Relaxed structures from a DFT study of interstitial Na at the 90° Shockley partial in C (Fd-3m)

They can include metastable forms and reference structures, such as a clean host or a free molecule. Learned potentials proposed many of the starting structures, and made any amorphous part.

The defect in the dipole's cell (C576Na, charge -1), relaxed in r2SCAN:
577
Lattice="12.3639 -12.4029 0.0097 13.8274 12.4029 -0.0127 0 0 10.0687" pbc="T T T"
C 12.945 -10.568 0.017
C 14.351 -10.036 0.018
C 9.933 -8.519 0.008
C 14.287 -8.491 0.013
C 11.377 -7.989 0.01
C 15.707 -7.959 0.01
C 6.924 -6.471 0.007
C 11.347 -6.438 0.008
C 15.69 -6.435 0.009
C 12.802 -5.924 0.009
C 17.128 -5.928 0.003
C 12.817 -4.38 0.008
C 17.138 -4.413 0.008
C 14.279 -3.874 0.006
C 18.58 -3.927 0.02
C 9.896 -3.844 0.004
C 18.602 -2.414 0.021
C 22.829 -2.409 0.011
C 9.956 -2.289 0.007
C 14.341 -2.333 0.002
C 2.37 -1.816 0.018
C 11.47 -1.79 0.006
C 2.211 -0.247 0.035
C 11.619 -0.244 0.015
C 0.731 0.264 0.019
C 4.988 0.317 0.047
C 13.099 0.259 0
C 13.239 1.807 0.001
C 22.427 1.772 0.003
C 4.841 1.894 0.008
C 8.996 1.933 0.019
C 10.427 2.381 0.007
C 10.483 3.907 0.006
C 14.806 3.859 -0.003
C 20.765 4.342 -0.004
C 11.93 4.399 0.003
C 16.291 4.365 -0.006
C 11.954 5.931 0.005
C 16.315 5.921 -0.003
C 7.639 5.957 0.002
C 13.401 6.442 0.001
C 17.788 6.442 -0.003
C 9.078 6.452 0.017
C 9.071 7.968 0.031
C 13.386 7.983 0.002
C 17.77 8.007 -0.004
C 10.502 8.475 0.005
C 14.826 8.505 0
C 14.767 10.052 0.001
C 11.866 10.549 -0.005
C 20.024 -1.913 0.076
C 20.116 -0.423 0.149
C 8.773 0.449 0.174
C 7.275 0.46 0.843
C 19.313 0.227 1.022
C 6.949 1.948 1.14
C 7.663 -3.819 1.232
C 7.675 -2.235 1.203
C 9.26 -1.741 1.249
C 17.998 -0.357 1.222
C 22.136 -0.437 1.191
C 15.264 0.237 1.238
C 19.59 1.666 1.177
C 15.421 1.782 1.247
C 16.936 2.274 1.238
C 21.709 2.276 1.243
C 8.327 2.48 1.249
C 17.015 3.832 1.249
C 5.486 4.465 1.233
C 10.789 -10.585 1.271
C 12.201 -10.049 1.274
C 12.123 -8.502 1.271
C 16.432 -8.466 1.263
C 9.174 -8.011 1.267
C 13.554 -7.98 1.271
C 9.143 -6.446 1.263
C 13.529 -6.439 1.268
C 17.844 -6.432 1.257
C 6.181 -5.949 1.265
C 10.611 -5.921 1.267
C 14.971 -5.925 1.267
C 19.286 -5.942 1.269
C 6.172 -4.355 1.257
C 10.62 -4.365 1.266
C 14.986 -4.394 1.266
C 19.288 -4.438 1.281
C 12.101 -3.86 1.267
C 16.432 -3.897 1.265
C 20.712 -3.92 1.317
C 16.483 -2.367 1.262
C 20.701 -2.39 1.345
C 3.138 -2.323 1.276
C 12.164 -2.314 1.267
C 17.922 -1.891 1.268
C 22.133 -1.909 1.275
C 4.596 -1.763 1.284
C 13.649 -1.81 1.262
C 13.779 -0.264 1.255
C 4.446 -0.199 1.345
C 9.512 -0.189 1.311
C 24.783 0.247 1.256
C 2.906 0.292 1.307
C 10.966 0.283 1.282
C 11.095 1.834 1.268
C 2.726 1.856 1.271
C 12.557 2.331 1.263
C 4.11 2.406 1.261
C 21.535 3.815 1.252
C 12.631 3.874 1.261
C 8.347 3.966 1.26
C 18.519 4.336 1.254
C 9.783 4.433 1.264
C 14.097 4.38 1.258
C 9.798 5.947 1.27
C 14.124 5.925 1.259
C 18.531 5.918 1.256
C 11.237 6.447 1.264
C 15.586 6.44 1.257
C 11.226 7.973 1.266
C 15.569 7.993 1.258
C 12.653 8.495 1.261
C 17.025 8.525 1.257
C 12.602 10.035 1.259
C 14.015 10.567 1.259
C 13.881 12.139 1.258
Na 20.812 0.615 2.234
C 7.372 -0.158 2.316
C 6.21 2.474 2.437
C 12.948 -10.567 2.537
C 10.038 -10.068 2.541
C 14.352 -10.034 2.538
C 9.936 -8.518 2.53
C 14.287 -8.492 2.531
C 11.379 -7.988 2.53
C 15.708 -7.966 2.527
C 6.921 -6.481 2.521
C 11.348 -6.439 2.527
C 15.689 -6.44 2.525
C 8.396 -5.931 2.518
C 12.803 -5.924 2.527
C 17.124 -5.934 2.52
C 12.818 -4.381 2.525
C 17.133 -4.425 2.526
C 8.396 -4.345 2.51
C 14.278 -3.875 2.524
C 18.572 -3.95 2.534
C 5.436 -3.825 2.521
C 9.89 -3.839 2.525
C 22.836 -2.407 2.54
C 9.94 -2.279 2.53
C 14.341 -2.334 2.521
C 5.396 -2.223 2.514
C 2.362 -1.818 2.531
C 11.464 -1.787 2.531
C 15.799 -1.841 2.519
C 7.021 -1.701 2.45
C 15.92 -0.292 2.503
C 24.127 -0.295 2.529
C 2.205 -0.246 2.542
C 11.613 -0.243 2.546
C 17.375 0.17 2.483
C 22.688 0.175 2.498
C 0.735 0.264 2.53
C 13.104 0.26 2.53
C 17.61 1.723 2.532
C 13.244 1.806 2.521
C 22.462 1.787 2.509
C 4.816 1.944 2.527
C 8.965 1.882 2.517
C 19.154 2.193 2.522
C 14.731 2.31 2.514
C 10.412 2.357 2.524
C 19.251 3.786 2.52
C 10.475 3.897 2.521
C 14.81 3.858 2.514
C 6.206 3.971 2.474
C 20.764 4.319 2.511
C 11.926 4.393 2.52
C 16.297 4.362 2.511
C 7.634 4.462 2.51
C 11.952 5.927 2.521
C 16.32 5.922 2.513
C 7.64 5.964 2.522
C 13.4 6.44 2.518
C 17.797 6.444 2.513
C 9.08 6.453 2.53
C 9.076 7.965 2.546
C 13.386 7.981 2.519
C 17.781 8.021 2.512
C 10.505 8.475 2.532
C 14.824 8.503 2.517
C 14.764 10.05 2.517
C 11.874 10.542 2.524
C 18.576 -2.464 2.552
C 8.821 0.319 2.553
C 19.941 -1.894 2.712
C 5.038 0.446 2.7
C 19.533 -0.533 3.257
C 6.525 0.455 3.376
C 18.103 -0.465 3.663
C 6.853 1.936 3.671
C 10.787 -10.588 3.801
C 12.201 -10.051 3.8
C 12.122 -8.504 3.792
C 16.43 -8.462 3.79
C 9.17 -8.013 3.786
C 13.553 -7.981 3.79
C 9.141 -6.448 3.78
C 13.528 -6.442 3.787
C 17.846 -6.434 3.777
C 6.181 -5.952 3.779
C 10.609 -5.924 3.783
C 14.969 -5.929 3.785
C 19.286 -5.942 3.79
C 6.172 -4.359 3.775
C 10.62 -4.367 3.782
C 14.983 -4.401 3.785
C 19.292 -4.44 3.801
C 20.73 -3.954 3.828
C 12.102 -3.861 3.783
C 16.424 -3.91 3.785
C 7.658 -3.82 3.767
C 16.465 -2.392 3.787
C 3.128 -2.333 3.782
C 12.168 -2.316 3.784
C 7.667 -2.233 3.75
C 17.884 -1.946 3.787
C 22.105 -1.903 3.798
C 4.565 -1.765 3.779
C 13.653 -1.81 3.781
C 9.221 -1.742 3.808
C 13.786 -0.264 3.782
C 21.992 -0.345 3.79
C 4.297 -0.193 3.842
C 15.267 0.237 3.768
C 24.795 0.244 3.786
C 2.855 0.286 3.811
C 10.916 0.289 3.817
C 11.086 1.834 3.787
C 15.421 1.784 3.777
C 2.721 1.86 3.79
C 12.555 2.329 3.779
C 16.932 2.277 3.773
C 21.609 2.285 3.798
C 4.11 2.421 3.789
C 8.292 2.399 3.759
C 17.016 3.833 3.771
C 21.533 3.837 3.776
C 8.33 3.929 3.768
C 12.631 3.873 3.778
C 18.521 4.333 3.774
C 9.774 4.415 3.778
C 14.098 4.379 3.774
C 5.489 4.459 3.754
C 9.793 5.936 3.784
C 14.124 5.924 3.775
C 18.532 5.916 3.771
C 11.236 6.437 3.781
C 15.586 6.437 3.773
C 11.228 7.961 3.783
C 15.568 7.99 3.773
C 12.656 8.49 3.78
C 17.021 8.52 3.771
C 12.606 10.03 3.78
C 14.021 10.565 3.78
C 13.894 12.138 3.781
C 20.722 -2.456 3.87
C 9.365 -0.194 3.857
C 20.122 1.715 3.894
C 20.466 0.137 4.133
C 6.433 -0.177 4.83
C 9.921 -8.527 5.048
C 14.288 -8.491 5.05
C 11.372 -7.993 5.048
C 15.708 -7.959 5.046
C 6.922 -6.471 5.041
C 11.343 -6.442 5.044
C 15.691 -6.434 5.044
C 8.396 -5.932 5.035
C 12.8 -5.926 5.045
C 17.131 -5.927 5.039
C 8.401 -4.353 5.026
C 12.816 -4.381 5.043
C 17.144 -4.41 5.044
C 5.405 -3.854 5.035
C 14.279 -3.875 5.042
C 9.895 -3.845 5.039
C 5.348 -2.295 5.027
C 9.956 -2.29 5.041
C 14.342 -2.332 5.041
C 11.47 -1.791 5.04
C 15.808 -1.839 5.036
C 6.8 -1.726 4.962
C 15.969 -0.293 5.007
C 24.114 -0.292 5.035
C 11.619 -0.244 5.05
C 17.507 0.179 4.97
C 22.662 0.178 5.018
C 13.102 0.259 5.036
C 17.672 1.73 5.003
C 13.241 1.806 5.038
C 4.842 1.894 5.043
C 14.728 2.312 5.032
C 23.829 2.325 5.046
C 10.426 2.381 5.04
C 6.212 2.453 4.968
C 19.261 3.81 5.038
C 10.483 3.907 5.039
C 14.809 3.858 5.033
C 6.202 3.959 5.002
C 20.759 4.342 5.033
C 7.633 4.449 5.025
C 11.93 4.398 5.037
C 16.297 4.362 5.03
C 11.954 5.929 5.039
C 16.318 5.919 5.031
C 7.64 5.952 5.035
C 9.082 6.439 5.049
C 13.401 6.441 5.036
C 17.79 6.437 5.03
C 13.387 7.981 5.037
C 17.771 8.005 5.029
C 10.507 8.461 5.042
C 14.827 8.504 5.035
C 14.768 10.05 5.038
C 11.869 10.539 5.037
C 12.947 -10.568 5.059
C 14.352 -10.035 5.057
C 18.593 -3.924 5.059
C 18.627 -2.399 5.072
C 22.836 -2.425 5.051
C 2.371 -1.816 5.054
C 2.214 -0.247 5.075
C 0.736 0.263 5.063
C 4.989 0.317 5.082
C 22.387 1.753 5.051
C 8.996 1.933 5.052
C 19.25 2.233 5.06
C 9.079 7.945 5.065
C 20.086 -1.941 5.176
C 8.772 0.449 5.208
C 20.443 -0.459 5.523
C 7.275 0.459 5.877
C 7.675 -2.235 6.237
C 21.926 -0.451 6.178
C 6.949 1.947 6.174
C 10.767 -10.589 6.311
C 12.192 -10.052 6.312
C 12.118 -8.505 6.307
C 16.432 -8.468 6.298
C 9.155 -8.031 6.303
C 13.552 -7.981 6.306
C 9.132 -6.454 6.298
C 13.528 -6.44 6.303
C 17.844 -6.437 6.292
C 19.286 -5.953 6.303
C 6.181 -5.944 6.299
C 10.605 -5.928 6.302
C 14.972 -5.924 6.301
C 19.291 -4.456 6.316
C 6.172 -4.352 6.29
C 10.617 -4.368 6.3
C 14.989 -4.391 6.3
C 12.099 -3.862 6.301
C 16.439 -3.894 6.3
C 7.663 -3.818 6.266
C 16.494 -2.358 6.296
C 3.138 -2.323 6.31
C 12.163 -2.315 6.302
C 22.128 -1.952 6.318
C 17.945 -1.883 6.306
C 4.597 -1.764 6.318
C 13.648 -1.81 6.297
C 9.259 -1.741 6.283
C 13.781 -0.264 6.289
C 18.079 -0.326 6.263
C 9.511 -0.189 6.345
C 15.273 0.238 6.271
C 24.763 0.242 6.296
C 2.91 0.292 6.343
C 10.964 0.283 6.315
C 11.094 1.835 6.301
C 15.43 1.783 6.282
C 2.728 1.856 6.307
C 21.549 2.213 6.307
C 12.554 2.331 6.296
C 16.963 2.274 6.28
C 4.111 2.405 6.296
C 8.327 2.478 6.283
C 17.024 3.834 6.285
C 21.498 3.812 6.292
C 12.63 3.874 6.295
C 8.347 3.964 6.294
C 18.525 4.34 6.296
C 9.784 4.429 6.299
C 14.096 4.381 6.291
C 5.486 4.462 6.267
C 9.801 5.939 6.306
C 14.124 5.926 6.293
C 18.532 5.922 6.29
C 11.238 6.442 6.301
C 15.586 6.441 6.29
C 11.228 7.967 6.303
C 15.569 7.993 6.292
C 12.654 8.492 6.298
C 17.025 8.525 6.29
C 12.6 10.032 6.296
C 14.014 10.565 6.296
C 13.875 12.136 6.298
C 20.725 -3.972 6.356
C 20.724 -2.482 6.4
C 4.448 -0.199 6.38
C 19.892 1.697 6.36
C 19.538 0.155 6.506
C 7.371 -0.158 7.351
C 8.396 -4.343 7.544
C 5.396 -2.223 7.549
C 15.803 -1.836 7.549
C 7.021 -1.7 7.485
C 15.923 -0.287 7.531
C 24.064 -0.292 7.532
C 17.386 0.183 7.504
C 22.533 0.195 7.504
C 22.356 1.759 7.543
C 14.724 2.313 7.541
C 23.816 2.32 7.548
C 6.211 2.473 7.471
C 14.807 3.861 7.545
C 6.206 3.969 7.509
C 16.295 4.368 7.543
C 7.634 4.458 7.546
C 16.318 5.926 7.545
C 17.795 6.452 7.546
C 17.78 8.025 7.545
C 12.946 -10.568 7.568
C 14.352 -10.034 7.57
C 9.917 -8.529 7.561
C 14.287 -8.493 7.564
C 11.37 -7.995 7.562
C 15.708 -7.966 7.56
C 6.921 -6.469 7.557
C 11.343 -6.443 7.56
C 15.69 -6.441 7.559
C 8.394 -5.928 7.553
C 12.8 -5.926 7.56
C 17.125 -5.936 7.554
C 12.816 -4.382 7.559
C 17.134 -4.426 7.559
C 18.573 -3.96 7.565
C 14.279 -3.874 7.557
C 5.436 -3.822 7.555
C 9.889 -3.838 7.559
C 18.587 -2.474 7.572
C 22.832 -2.405 7.578
C 9.939 -2.279 7.563
C 14.342 -2.333 7.553
C 2.362 -1.818 7.565
C 11.462 -1.787 7.564
C 2.206 -0.247 7.575
C 11.61 -0.242 7.577
C 0.733 0.263 7.56
C 8.82 0.319 7.587
C 13.099 0.261 7.559
C 17.635 1.736 7.558
C 13.24 1.807 7.55
C 4.817 1.943 7.562
C 8.964 1.881 7.551
C 19.247 2.241 7.597
C 10.411 2.357 7.558
C 19.258 3.818 7.57
C 10.475 3.895 7.557
C 20.759 4.345 7.553
C 11.926 4.392 7.555
C 11.952 5.926 7.557
C 7.64 5.957 7.558
C 9.083 6.44 7.571
C 13.399 6.44 7.553
C 9.08 7.944 7.587
C 13.385 7.981 7.554
C 10.504 8.469 7.569
C 14.824 8.503 7.551
C 14.763 10.049 7.551
C 11.861 10.546 7.554
C 19.973 -1.945 7.673
C 5.039 0.446 7.734
C 19.654 -0.449 7.924
C 6.525 0.455 8.411
C 18.107 -0.447 8.653
C 6.853 1.936 8.706
C 10.775 -10.588 8.815
C 12.195 -10.052 8.82
C 12.12 -8.505 8.821
C 16.43 -8.462 8.824
C 9.169 -8.01 8.818
C 13.552 -7.982 8.821
C 9.141 -6.445 8.814
C 13.528 -6.441 8.819
C 17.845 -6.436 8.811
C 6.18 -5.944 8.815
C 10.609 -5.923 8.817
C 14.97 -5.928 8.818
C 19.286 -5.944 8.825
C 6.172 -4.355 8.811
C 10.62 -4.367 8.816
C 14.984 -4.397 8.817
C 19.288 -4.442 8.834
C 12.101 -3.861 8.816
C 16.429 -3.904 8.815
C 7.659 -3.818 8.802
C 16.475 -2.38 8.81
C 3.128 -2.332 8.816
C 12.167 -2.316 8.816
C 7.667 -2.232 8.785
C 17.907 -1.932 8.8
C 22.089 -1.884 8.829
C 4.565 -1.765 8.814
C 13.651 -1.81 8.811
C 9.221 -1.741 8.843
C 13.778 -0.262 8.808
C 21.963 -0.31 8.791
C 15.25 0.24 8.789
C 24.77 0.248 8.792
C 2.855 0.286 8.843
C 11.085 1.834 8.821
C 15.406 1.789 8.794
C 2.721 1.859 8.822
C 12.553 2.329 8.812
C 16.91 2.289 8.784
C 21.598 2.295 8.825
C 4.11 2.421 8.822
C 8.292 2.398 8.794
C 17.008 3.846 8.799
C 21.534 3.846 8.81
C 8.33 3.929 8.804
C 12.629 3.873 8.812
C 9.774 4.414 8.816
C 14.096 4.38 8.808
C 18.514 4.363 8.805
C 5.488 4.458 8.788
C 9.793 5.934 8.824
C 14.123 5.925 8.81
C 18.526 5.93 8.803
C 11.236 6.438 8.817
C 15.584 6.44 8.807
C 11.226 7.963 8.819
C 15.567 7.991 8.808
C 12.653 8.493 8.813
C 17.02 8.521 8.806
C 12.602 10.036 8.812
C 14.017 10.567 8.809
C 13.884 12.138 8.798
C 20.722 -3.948 8.856
C 20.705 -2.443 8.884
C 4.297 -0.192 8.876
C 9.365 -0.193 8.892
C 20.51 0.191 8.937
C 10.915 0.29 8.851
C 20.122 1.737 8.853
C 6.433 -0.177 9.865
C 6.799 -1.726 9.997
C 15.936 -0.292 10.021
C 24.123 -0.281 10.045
C 17.437 0.181 9.981
C 22.671 0.199 10.044
C 17.61 1.748 9.999
C 19.178 2.276 10.012
C 6.212 2.454 10.003
C 19.25 3.831 10.05
C 6.202 3.961 10.037
C 8.399 -5.93 10.07
C 8.402 -4.352 10.06
C 5.405 -3.853 10.07
C 5.348 -2.295 10.062
C 15.803 -1.838 10.062
C 14.723 2.313 10.062
C 23.853 2.333 10.059
C 7.633 4.452 10.06
